[LDA on r2SCAN+rVV10 geometries] unsupported 6-cation-layer (001) slab cleaved from ferroelectric o-ZrO2 (Pca21), bulk P ∥ c, 1 × [substitutional N_O on the +P face, H⁺(ads) on the −P face] per 27 Å² cell (remark: not checked against measurements; rough, as the bare film leaves this phase): energy change from the bare film (per pair of charges put on the faces, taking up NH3 and giving off H2O, negative if favorable) = 1.385 eV